Simulation summary

crystal & space group & theory & remark & energy relative to the P3m1 structure [meV/atom] \\
\hline
tetragonal ordered ZnSe0.5Te0.5 & I-42d & r2SCAN+D4 & doubtful: it includes the strain energy of another functional's geometry & -22.03 \\
monoclinic ZrSSe & P2_1/m & LDA & - & 3.12 \\
rhombohedral silver gallium sulfide (AgGaS2) & R3m & PBEsol & - & 37.57 \\
rhombohedral ZnHfN2 & R-3m & RPA@r2SCAN & - & 139.7 \\